anatase titanium dioxide; r2SCAN meta-GGA; density 3.88 g/cm³; energy above competing phases -151 meV/atom; cohesive energy 6.78 eV/atom; vs lab value: density 3.84 g/cm³ (anatase, theoretical density), cohesive energy 6.5625 eV per atom (anatase, 0 K)
cubic RuSeS (P2_13); r2SCAN meta-GGA; density 7.21 g/cm³; energy above competing phases 18 meV/atom; cohesive energy 4.52 eV/atom
hexagonal InTaSe2 (P-6m2); r2SCAN meta-GGA; density 7.89 g/cm³; energy above competing phases -13 meV/atom; cohesive energy 4.60 eV/atom; states at Fermi level 0.39 per eV per atom
CdI2-type palladium ditelluride; r2SCAN meta-GGA; density 7.99 g/cm³; energy above competing phases -54 meV/atom; cohesive energy 3.21 eV/atom; states at Fermi level 0.47 per eV per atom; vs lab value: density 8.3 g/cm³ (Cd(OH)2 (C6) type, single crystal, X-ray density)
orthorhombic Si2(CN2)N2 (Aea2); r2SCAN+D4; density 2.25 g/cm³; energy above competing phases 99 meV/atom
hexagonal In3PO4 (P6_3); r2SCAN+rVV10; density 5.29 g/cm³; energy above competing phases 66 meV/atom; cohesive energy 4.53 eV/atom
orthorhombic ordered K0.5Na0.5AuTe (Ibam); vdW-DF3-opt2; density 6.01 g/cm³; energy above competing phases 53 meV/atom
cubic YPd3B (Pm-3m); r2SCAN meta-GGA; density 8.81 g/cm³; energy above competing phases 150 meV/atom; cohesive energy 5.15 eV/atom; states at Fermi level 0.47 per eV per atom
Sr2Ti3O8 (Cmm2); r2SCAN meta-GGA; density 4.82 g/cm³; cohesive energy 6.50 eV/atom
LiYMo3O8 (P3m1); r2SCAN+U; density 5.66 g/cm³; energy above competing phases 80 meV/atom; vs lab value: density 5.72 g/cm³ (powder)
trigonal silver selenite (Ag2SeO3) (P31m); rev-vdW-DF2; density 5.45 g/cm³; energy above competing phases 118 meV/atom; vs lab value: Ag2SeO3 (P21/c): density 5.93 g/cm³ (298 K)
Ag3SeI (Cc); DFT (PBE); density 6.84 g/cm³; energy above competing phases 64 meV/atom; cohesive energy 2.40 eV/atom
tetragonal rubidium perrhenate (RbReO4) (I-4); r2SCAN meta-GGA; density 5.16 g/cm³; vs lab value: RbReO4 (H0_4, I41/a): density 4.99 g/cm³
tetragonal calcium nickel nitride (CaNiN) (P4/mmm); r2SCAN meta-GGA; density 4.22 g/cm³; cohesive energy 4.57 eV/atom
NaAgTe6 (R-3m); r2SCAN+rVV10; density 6.24 g/cm³; cohesive energy 2.49 eV/atom; states at Fermi level 0.526 per eV per atom
hexagonal Ba2Sr (P6_222); r2SCAN meta-GGA; density 3.18 g/cm³; cohesive energy 1.91 eV/atom
tetragonal ZrSnTe (P4/nmm); r2SCAN meta-GGA; density 7.61 g/cm³; energy above competing phases -31 meV/atom; cohesive energy 4.52 eV/atom; states at Fermi level 0.22 per eV per atom; vs lab value: density 7.826 g/cm³ (tetragonal, calculated from X-ray cell)
rhombohedral Li2Ca2(CO3)3 (R32); r2SCAN meta-GGA; density 2.35 g/cm³; cohesive energy 5.72 eV/atom
tetragonal tantalum tetratelluride (TaTe4) (P4/mcc); r2SCAN+rVV10; density 7.80 g/cm³; energy above competing phases 17 meV/atom; cohesive energy 3.95 eV/atom; states at Fermi level 0.28 per eV per atom
tetragonal Zn2AlSiP4 (I-42m); r2SCAN meta-GGA; density 3.29 g/cm³; energy above competing phases 87 meV/atom; cohesive energy 3.47 eV/atom; states at Fermi level 0.38 per eV per atom
trigonal KSrCu (P-3m1); DFT (PBEsol); density 2.54 g/cm³; states at Fermi level 0.66 per eV per atom
RbPtSi (P4/nmm); vdW-DF3-opt2; density 5.38 g/cm³; energy above competing phases 90 meV/atom; states at Fermi level 0.68 per eV per atom
orthorhombic ordered Sr0.5Ca0.5Ga3 (Imma); r2SCAN+rVV10; density 5.32 g/cm³; energy above competing phases 26 meV/atom; cohesive energy 3.30 eV/atom; states at Fermi level 0.26 per eV per atom
orthorhombic BaTlH (Cmcm); r2SCAN meta-GGA; density 6.66 g/cm³; energy above competing phases 83 meV/atom; cohesive energy 2.64 eV/atom; states at Fermi level 0.39 per eV per atom